Calculated properties

Sr₂Ir₅Si₄ in Fmmm, No. 69 was studied in DFT-r2SCAN, where its resistivity–mean free path product along the worst axis equals 45.9 ×10⁻¹⁶ Ω m². Within DFT-r2SCAN, RhPt₃ in P4/mmm, No. 123 is found to have a resistivity–mean free path product along the worst axis of 6.46 ×10⁻¹⁶ Ω m² and a transport spin polarization P_t of 6 %. Mg₈Ga₃Sn₃ in P1̄, No. 2 was studied in DFT-r2SCAN, where its resistivity–mean free path product along the worst axis equals 16.1 ×10⁻¹⁶ Ω m². Within DFT-r2SCAN, TiMnAs2 in P-3m1 is found to have a resistivity–mean free path product along the worst axis of 15.1 ×10⁻¹⁶ Ω m² and a transport spin polarization P_t of 22 %. Sc₃PtGa₃Ge₂ in P6̄2m, No. 189 was studied in DFT-r2SCAN, where its resistivity–mean free path product along the worst axis equals 22.2 ×10⁻¹⁶ Ω m². Within DFT-r2SCAN, La₃Pt₄As₂ in C2/m, No. 12 is found to have a resistivity–mean free path product along the worst axis of 146 ×10⁻¹⁶ Ω m². SrNi₄Sn₂ in I4/mcm, No. 140 was studied in DFT-r2SCAN, where its resistivity–mean free path product along the worst axis equals 19.2 ×10⁻¹⁶ Ω m². Within DFT-r2SCAN, Ba4In3 in R-3m is found to have a resistivity–mean free path product along the worst axis of 86.0 ×10⁻¹⁶ Ω m² and a transport spin polarization P_t of -99 %. Within DFT-r2SCAN, HfZr6Bi2 in P-62m is found to have a resistivity–mean free path product along the worst axis of 60.9 ×10⁻¹⁶ Ω m². Cr₉FeB₆ in I4/m, No. 87 was studied in DFT-r2SCAN, where its resistivity–mean free path product along the worst axis equals 25.8 ×10⁻¹⁶ Ω m². Within DFT-r2SCAN, HfTaNb₄ in C2/m, No. 12 is found to have a resistivity–mean free path product along the worst axis of 8.69 ×10⁻¹⁶ Ω m². Within DFT-r2SCAN, Zr₄FePt in I422, No. 97 is found to have a resistivity–mean free path product along the worst axis of 24.8 ×10⁻¹⁶ Ω m² and a transport spin polarization P_t of 7 %.